Simulation summary

According to r²SCAN, In2Al5P6As (space group R3m) (+0.75% biaxial strain in the (11-20) plane) has an orientationally averaged effective hole mass (harmonic average) of 0.365 mₑ, an E_strained − E_unstrained of 1.296 meV per atom and an average in-plane stress (tensile positive) of 1.253 GPa. At the LDA level, hexagonal LaYO3 (lanthanum yttrium oxide) (space group P-6m2) (+1.6% (0001) biaxial strain) shows an orientationally averaged effective hole mass (harmonic average) of 1.558 mₑ, an E_strained − E_unstrained of 6.421 meV per atom and an average in-plane stress (tensile positive) of 3.358 GPa. At the mTASK level, rhombohedral Pb5S2Se2Te (space group R3m) shows an orientationally averaged effective hole mass (harmonic average) of 0.181 mₑ. At the PBEsol level, monoclinic Hf2ZrTiO8 (space group Pm) (ε_[001] = +2%, uniaxial) shows an orientationally averaged effective hole mass (harmonic average) of 2.791 mₑ, an E_strained − E_unstrained of 0.983 meV per atom and an applied uniaxial stress (σ > 0 for tension) of 0.864 GPa. At the BEEF-vdW level, monoclinic silver carbonate (remark: doubtful) shows an orientationally averaged effective hole mass (harmonic average) of 1.269 mₑ. According to LAK, KSrSb (space group P4/nmm) (remark: doubtful) has an orientationally averaged effective hole mass (harmonic average) of 1.534 mₑ. According to r²SCAN, Ga7As3Sb4 (space group R3) has an orientationally averaged effective hole mass (harmonic average) of 0.074 mₑ. At the rVV10 level, triclinic C4H4BI3N2 (space group P-1) (remark: doubtful) shows an orientationally averaged effective hole mass (harmonic average) of 1.402 mₑ. At the TASK level, delafossite ScCuO2 (space group R-3m) (remark: doubtful) shows an orientationally averaged effective hole mass (harmonic average) of 1.052 mₑ. At the LAK level, rhombohedral Mg2Cd3S4Te (space group R3m) shows an orientationally averaged effective hole mass (harmonic average) of 0.507 mₑ. At the PBEsol level, wolframite-type gallium tantalate (space group P2/c) (-1% (010) biaxial strain) (remark: doubtful) shows an orientationally averaged effective hole mass (harmonic average) of 1.265 mₑ. According to LDA, orthorhombic C4H9NS3 (space group P212121) has an orientationally averaged effective hole mass (harmonic average) of 1.846 mₑ. At the r²SCAN level, monoclinic AgZnGaS3 (space group Cm) (+1% (001) biaxial strain) (remark: doubtful) shows an orientationally averaged effective hole mass (harmonic average) of 1.199 mₑ. According to r²SCAN, LuCuO3 (space group Pbcm) has an orientationally averaged effective hole mass (harmonic average) of 1.142 mₑ and a median optical transition energy of 2.830 eV. At the r²SCAN level, orthorhombic Bi2SeO6 (space group Ccce) (remark: doubtful) shows an orientationally averaged effective hole mass (harmonic average) of 1.576 mₑ. According to HSE06, cubic Rb2CuRhF6 (space group Fm-3m) (remark: doubtful) has an orientationally averaged effective hole mass (harmonic average) of 1.728 mₑ. At the PBEsol level, orthorhombic In3Al2B3P8 (space group P222) (+2% (010) biaxial strain) shows an orientationally averaged effective hole mass (harmonic average) of 0.251 mₑ, an E_strained − E_unstrained of 6.556 meV per atom and an average in-plane stress (tensile positive) of 2.854 GPa. According to AK13, monoclinic H8Zn3P2O12 (space group P21/c) (remark: doubtful) has an orientationally averaged effective hole mass (harmonic average) of 5.215 mₑ. At the TASK level, orthorhombic CSe2 (carbon diselenide) (space group Cmce) (at a pressure of 4 GPa) (remark: doubtful) shows an orientationally averaged effective hole mass (harmonic average) of 0.474 mₑ. At the LDA level, Ag4SiGeS6 (space group Cm) (at 6 GPa) shows an orientationally averaged effective hole mass (harmonic average) of 0.817 mₑ. According to HSE06, cubic Cs2KYBr6 (space group Fm-3m) (+3.6% (001) biaxial strain) (remark: doubtful) has an orientationally averaged effective hole mass (harmonic average) of 2.080 mₑ. According to GLLB-SC, InGaAl8As4P6 (space group Pm) has an orientationally averaged effective hole mass (harmonic average) of 0.333 mₑ. According to TM, Tl2SeCl4Br2 (space group I4/mmm) (+1.5% biaxial strain in the (001) plane) has an orientationally averaged effective hole mass (harmonic average) of 2.103 mₑ. According to r²SCAN, tetragonal Al3PAs2 (space group I-4m2) has an orientationally averaged effective hole mass (harmonic average) of 0.299 mₑ. According to PBEsol, Mg2Cd3S2Te3 (space group R3m) has an orientationally averaged effective hole mass (harmonic average) of 0.281 mₑ. At the r²SCAN+rVV10 level, 2H-tungsten ditelluride (at a pressure of 3 GPa) (remark: doubtful) shows an orientationally averaged effective hole mass (harmonic average) of 1.087 mₑ. According to SG4, orthorhombic KBa2BiO5 (space group Immm) (-1.5% (010) biaxial strain, out-of-plane dimension fixed) (remark: doubtful) has an orientationally averaged effective hole mass (harmonic average) of 1.744 mₑ. At the PBEsol level, marcasite iron disulfide (space group Pnnm) (ε_[010] = -1.2%, uniaxial) shows an orientationally averaged effective hole mass (harmonic average) of 0.751 mₑ, an E_strained − E_unstrained of 2.629 meV per atom and an applied uniaxial stress (σ > 0 for tension) of -5.463 GPa. According to AM05, tetragonal ScHf2NbO8 (space group I-4m2) (cell parameters taken from AlHf2NbO8) has an orientationally averaged effective hole mass (harmonic average) of 2.898 mₑ. According to SCAN+rVV10, monoclinic Sr2Ta2O7 (strontium pyrotantalate) (space group C2/m) (remark: doubtful) has an orientationally averaged effective hole mass (harmonic average) of 1.850 mₑ. At the optB88-vdW level, orthorhombic InTaO4 (indium tantalate) (space group Cmcm) shows an orientationally averaged effective hole mass (harmonic average) of 1.583 mₑ. At the LDA level, orthorhombic BTe (space group Fmm2) ([010], [100] shear strain component = +2.25%) (remark: doubtful) shows an orientationally averaged effective hole mass (harmonic average) of 0.285 mₑ.